Simulation summary

Q: What does r2SCAN+rVV10 give for PtN2 in Pa-3 (-0.5% biaxial strain in the (111) plane)?
A: The computed energy band gap is 1.66 eV.